Formula	Symmetry	Method	Remark	Migration barrier for F by vacancies in all three directions, by HSE06 [eV]
CaNi2F6	P-31m	a search for hops corrected in HSE06 (with a learned potential, which alone relaxed some or all structures)	-	0.975
BaFeF<sub>4</sub>	Cmc2<sub>1</sub>, orthorhombic	a search for hops corrected in HSE06 (with a learned potential, which alone relaxed some or all structures)	here with no correction for the supercell's size	0.553